crystal  symmetry  system  method  remark  result
Zr4NiC3  P63/mmc  P substituting for C (site 1 of 2), 1 in 18  GGA-PBEsol  -  density of states within about 0.4 eV of the Fermi energy 0.327 states/eV per atom
Fe₄TiMg  No. 216  substitutional niobium impurity at the titanium site, 1-in-4 replacement  r2SCAN+rVV10  doubtful  density of states within about 0.4 eV of the Fermi energy 0.760 states/eV per atom; spin polarization around the Fermi energy -38.17 %; total spin moment per cell 28.56 μB; largest local magnetic moment (spin contribution) 2.420 μB
Cu₂Au₅  No. 15  -  HSE03  -  density of states within about 0.4 eV of the Fermi energy 0.260 states/eV per atom
CuPt₇  No. 225  -  TM  -  density of states within about 0.4 eV of the Fermi energy 1.157 states/eV per atom
TiCoGe  P31m  Bi substituting for Co, 1 in 9  SOGGA  -  density of states within about 0.4 eV of the Fermi energy 0.776 states/eV per atom; spin polarization around the Fermi energy -0.64 %; total spin moment per cell 1.927 μB; largest local magnetic moment (spin contribution) 0.432 μB
Sc₄CSb₂  No. 139  substitutional bismuth impurity at the antimony site, 1-in-10 replacement  GGA-PBEsol  -  density of states within about 0.4 eV of the Fermi energy 0.736 states/eV per atom
AgPd₂Y₄  No. 166  substitutional cobalt impurity at the palladium site, 1-in-8 replacement  r2SCAN+rVV10  -  density of states within about 0.4 eV of the Fermi energy 0.758 states/eV per atom
Ga₄Cu₃La  No. 123  neutral gallium-site vacancy, 32-atom host supercell  HSEsol  -  density of states within about 0.4 eV of the Fermi energy 0.372 states/eV per atom
Pt₂LaMg₂  No. 10  substitutional tin impurity at the magnesium site, 1-in-12 replacement  r2SCAN+SOC  -  density of states within about 0.4 eV of the Fermi energy 0.508 states/eV per atom
Al₆Ni₂Au₃PtZr₄Hf₂  No. 8  -  DFT-LDA  -  density of states within about 0.4 eV of the Fermi energy 0.532 states/eV per atom
W₅Ta₇  No. 65  substitutional titanium impurity at the tungsten site (next to 7 Ta and 7 W), 1-in-10 replacement  GGA-PBEsol  -  density of states within about 0.4 eV of the Fermi energy 0.916 states/eV per atom
Ti6RuAlC4  P-6m2  Sn substituting for Al, 1 in 4  MVS  -  density of states within about 0.4 eV of the Fermi energy 0.358 states/eV per atom
PdRuAs  No. 216  -  GGA-PBEsol  -  density of states within about 0.4 eV of the Fermi energy 0.530 states/eV per atom; arithmetic mean of the Voigt and Reuss shear moduli 73.59 GPa; Young's modulus E in the Hill approximation 196.8 GPa; elastic constant C11 340.8 GPa; elastic constant C12 131.3 GPa; elastic constant C44 57.93 GPa
La4SbP2Se  P2/m  neutral Sb-on-Se antisite, 32-atom cell  HSE  -  density of states within about 0.4 eV of the Fermi energy 0.229 states/eV per atom
1T-NbSe₂  -  substitutional vanadium impurity at the niobium site, 1-in-9 replacement  GGA-PBEsol  -  density of states within about 0.4 eV of the Fermi energy 0.523 states/eV per atom; spin polarization around the Fermi energy -1.30 %; largest local magnetic moment (spin contribution) 1.215 μB
VRbOI₄  No. 12  -  DFT-LDA  -  density of states within about 0.4 eV of the Fermi energy 0.465 states/eV per atom; spin polarization around the Fermi energy 37.26 %; largest local magnetic moment (spin contribution) 0.836 μB